DFT results

DFT-r2SCAN run on monoclinic ZrO(O2) (P21/m, No. 11), (001)-oriented surface finished: ionization energy = 7.98 eV
DFT-r2SCAN run on trigonal ScAl18N17 (P3m1, No. 156) finished: magnetization M = 0.00 μB/atom
r2SCAN+rVV10 run on monoclinic Ge4SiS6 (Cc, No. 9) finished: theoretical density = 3.26 g/cm^3, formation energy with respect to competing phases = 123 meV per atom, E_coh = 3.89 eV per atom
HSEsol run on cubic Si31C33 (P-43m, No. 215) finished: theoretical bandgap energy = 2.15 eV
G₀W₀@r2SCAN (with r2SCAN's spin-orbit coupling added) run on orthorhombic KNbO3 finished: theoretical smallest direct gap from G0W0 with spin-orbit coupling = 4.48 eV, theoretical offset of the smallest direct gap above the band gap in G0W0 with SOC = 0.93 eV
DFT-r2SCAN run on cubic Ca6HfO8 (Fm-3m, No. 225) finished: heat of formation = -3.35 eV per atom
r2SCAN+rVV10 run on rhombohedral ordered Cd1.5Zn0.5GeTe2Se (R3m, No. 160) finished: magnetization M = 0.00 μB/atom
DFT-HSE06 run on Cs2MgSnTe4 (I-42m) finished: theoretical smallest direct band-gap energy E_g,dir = 2.20 eV, theoretical E_gap with SO coupling = 1.55 eV
DFT-r2SCAN run on trigonal TaBe2C2 (P-3m1, No. 164) finished: heat of formation = -0.38 eV per atom
DFT-r2SCAN run on (331) cubic CoNiBe2 surface (Fm-3m, No. 225), no spin finished: workfunction = 4.85 eV
DFT-r2SCAN run on wurtsalt ZnZrN2 (P3m1) finished: bulk modulus K = 193 GPa
an optimally tuned hybrid with spin-orbit coupling run on monoclinic SbAs3O6 (P21, No. 4) finished: theoretical bandgap energy = 5.65 eV
r2SCAN, for the best-conducting or the mean polarisation run on orthorhombic CsBa4SrTa3Nb3O18 (Pmm2, No. 25) finished: E_pl of the lowest plasmon mode (best-conducting or average polarization) = 2.07 eV
DFT-r2SCAN run on (10-12) hexagonal LaS surface (P63/mmc, No. 194) finished: surface energy γ = 0.87 J/m^2
DFT-r2SCAN run on (2-1-12) trigonal CaBi2O6 surface (P-31m, No. 162) finished: surface energy γ = 0.83 J/m^2
r2SCAN+rVV10 run on tetragonal NaBaTaNbO5N (P4mm, No. 99) finished: V/N = 13.2 Å^3/atom
DFT-HSE06 run on triclinic KLi2P9 (P1, No. 1) finished: heat of formation = -0.34 eV per atom
r2SCAN+U run on TlBiNiMnO6 (Pc) finished: theoretical density = 9.16 g/cm^3, formation energy with respect to competing phases = 26 meV per atom
DFT-r2SCAN run on Sr4LaIr (I4/m) finished: hyperbolic window width ΔE = 0.00 eV, CIE 1976 a,b chroma = 8, lightness L* = 78, red–green coordinate a* = 2, color coordinate b* = 8, minimum plasma frequency over polarization directions = 2.26 eV
Boltzmann transport at a constant relaxation time (r2SCAN's bands fitted to HSE06's, with spin-orbit coupling) run on tetragonal Tl9BiTe6 (I4/m, No. 87), temperature: 600, bands: hse06, doping: 21 finished: Seebeck coefficient at 600 K and a hole concentration of 10²¹ cm⁻³ in the constant relaxation time approximation = 56 uV/K, conductivity mass for p-type doping of 10²¹ cm⁻³ at 600 K = 0.71 m₀, Fermi surface complexity factor at a hole concentration of 10²¹ cm⁻³ and 600 K = 1.6, maximum p-type power factor at 600 K (τ = 10 fs) = 29.9 μW/(cm K²), doping-optimized p-type power factor along the most favorable axis at 600 K for a 10 fs scattering time = 40.0 μW/(cm K²), thermoelectric power factor (PF) anisotropy ratio, best/worst axis, with hole doping optimised for the best axis (T = 600 K) = 1.7
DFT-r2SCAN run on (150) orthorhombic Ti4NbC3N2 surface (Immm, No. 71) finished: workfunction = 3.39 eV
r2SCAN+rVV10 run on PbCdTe2 (P-421m) finished: heat of formation = -0.40 eV per atom
DFT-r2SCAN run on hexagonal Ta2ZnC (P63/mmc, No. 194) finished: bulk modulus K = 197 GPa
r2SCAN with the coupling to phonons run on rhombohedral Sc4O3N (R-3m, No. 166) finished: Sommerfeld constant γ from r2SCAN = 10.40 mJ/(mol K²)
DFT-r2SCAN run on tetragonal MgNi (P4/mmm, No. 123) finished: magnetization M = 0.00 μB/atom
DFT-r2SCAN run on rhombohedral PbSb2Te4 (R-3m, No. 166), carriers: holes, per-atom: 0.05 finished: r2SCAN superconducting transition temperature at a doping of 0.05 holes per atom = 0.3 K, superconducting T_c from an anisotropic r2SCAN calculation at a hole concentration of 0.05 per atom = 0.4 K, r2SCAN electron-phonon coupling constant λ at a doping of 0.05 holes per atom = 0.41, r2SCAN logarithmically averaged phonon energy ħω_log at a doping of 0.05 holes per atom = 7.5 meV
r2SCAN, with independent particles run on monoclinic W5NiIr4 (P21/m, No. 11) finished: imaginary part of the film's refractive index at 365 nm = 3.43, optical constant n of the film at a wavelength of 365 nm = 3.87
r2SCAN+U run on orthorhombic CrIr2V3O12 (Imma, No. 74) finished: V/N = 13.6 Å^3/atom
Boltzmann equation in PET-MAD, on a structure that the potential relaxed and DFT didn't run on orthorhombic SrB2C8 (Pnna, No. 52), temperature: 300 finished: average κ_L at room temperature (MLIP, BTE) = 48.79 W/m-K, mean lattice contribution to the thermal conductivity at room temperature with all elements monoisotopic (Boltzmann equation, machine-learnt potential) = 56.10 W/m-K, mean relative phonon linewidth at room temperature (BTE, machine-learning potential) = 0.80 %, off-diagonal fraction κ_OD/κ_L at room temperature (phonon Boltzmann transport, MLFF) = 2.10 %, MLIP-BTE ratio of four-phonon to total scattering for heat-conducting modes at room temperature = 3.7 %, phonon mean free path at which the normalized cumulative κ_L reaches 0.5 (BTE with an MLFF, T = 300 K) = 45.8 nm
r2SCAN+U run on monoclinic HfV3O8 (Pc, No. 7) (remark: the magnetic order is undecided) finished: magnetization M = 0.08 μB/atom
r2SCANh run on orthorhombic Bi2Sn2O7 (P212121, No. 19) finished: theoretical smallest direct band-gap energy E_g,dir = 3.79 eV, theoretical E_gap with SO coupling = 3.38 eV, theoretical density = 8.30 g/cm^3, formation energy with respect to competing phases = -23 meV per atom; vs observed: Bi2Sn2O7 (phase not stated): optical gap 2.79 eV (powder, direct-transition Tauc plot, UV-vis diffuse reflectance)
DFT-r2SCAN run on cubic BaSrAlSbO6 (F-43m, No. 216) finished: V/N = 12.2 Å^3/atom